LiCoTi2F11 in C2/m
functional: r²SCAN
largest on-site spin moment: 2.790 μB